TaRuO4 [I41md], (110) surface, 9.6 Å film by r2SCAN+rVV10 -> E_vac − E_VBM 6.34 eV
LiC₂HO₂ (010) [P-1, triclinic], 4.7 Å thick by HSE06 hybrid DFT -> E_vac − E_VBM 7.10 eV
Ga2TeSe [P63mc], sheet, 3 layers by HSE06+D3 (remark: doubtful) -> E_vac − E_VBM 5.96 eV
FrLi2As [Pmmn], (010) surface, 7.0 Å film by r2SCAN meta-GGA -> E_vac − E_VBM 2.77 eV
calcium magnesium germanide (CaMgGe) [Pnma, orthorhombic], (001)-oriented surface, 4.1 Å thick by r2SCAN+rVV10 -> E_vac − E_VBM 2.62 eV
magnesium cadmium zinc selenide (MgCdZnSe₃) [Imm2, orthorhombic], (010)-oriented surface, 8.3 Å thick by PBEsol+D3 -> E_vac − E_VBM 5.90 eV
calcium magnesium sulfide (CaMg₂S₃) [Immm, orthorhombic], (010)-oriented surface, 8.1 Å thick by HISS -> E_vac − E_VBM 6.18 eV
lead cyanamide [Pnma, orthorhombic], atomically thin sheet, 1 ML by r2SCAN+rVV10 -> E_vac − E_VBM 4.66 eV